Boltzmann equation in r²SCAN, with O's mass set to 45 gives Sc₂InO [No. 194] (temperature: 300, mass of: O, mass: 45.0) a mean width of the phonons, as a share of their frequency, at 300 K by the Boltzmann equation in r2SCAN, with one element's mass changed of 0.68 %, a share of the lattice thermal conductivity that is tunnelling between modes at 300 K by the Boltzmann equation in r2SCAN, with one element's mass changed of 0.68 %, a share of the heat-carrying phonons' scattering that is by four-phonon collisions at 300 K by the Boltzmann equation in r2SCAN, with one element's mass changed of 9.5 % and a free path beyond which half of the heat is carried at 300 K by the Boltzmann equation in r2SCAN, with one element's mass changed of 19.8 nm.
Boltzmann equation in r²SCAN, with Tm's mass set to 45 gives Ca3Tm2Ge3O12 [Ia-3d] (temperature: 300, grain: 20, mass of: Tm, mass: 45.0) a mean width of the phonons, as a share of their frequency, at 300 K by the Boltzmann equation in r2SCAN, with one element's mass changed of 1.80 % and a share of the heat-carrying phonons' scattering that is by four-phonon collisions at 300 K by the Boltzmann equation in r2SCAN, with one element's mass changed of 6.7 %.
Boltzmann equation in r²SCAN, with La's mass set to 30 gives La₂SiP [No. 63] (temperature: 300, mass of: La, mass: 30.0) a mean width of the phonons, as a share of their frequency, at 300 K by the Boltzmann equation in r2SCAN, with one element's mass changed of 0.63 %, a share of the lattice thermal conductivity that is tunnelling between modes at 300 K by the Boltzmann equation in r2SCAN, with one element's mass changed of 1.33 %, a share of the heat-carrying phonons' scattering that is by four-phonon collisions at 300 K by the Boltzmann equation in r2SCAN, with one element's mass changed of 13.2 % and a free path beyond which half of the heat is carried at 300 K by the Boltzmann equation in r2SCAN, with one element's mass changed of 40.1 nm.
Boltzmann equation in r²SCAN, with Ba's mass set to 87.6 gives BaSi4O9 [P321] (temperature: 300, mass of: Ba, mass: 87.6) a mean width of the phonons, as a share of their frequency, at 300 K by the Boltzmann equation in r2SCAN, with one element's mass changed of 0.81 %, a share of the lattice thermal conductivity that is tunnelling between modes at 300 K by the Boltzmann equation in r2SCAN, with one element's mass changed of 10.53 %, a share of the heat-carrying phonons' scattering that is by four-phonon collisions at 300 K by the Boltzmann equation in r2SCAN, with one element's mass changed of 5.2 % and a free path beyond which half of the heat is carried at 300 K by the Boltzmann equation in r2SCAN, with one element's mass changed of 32.1 nm.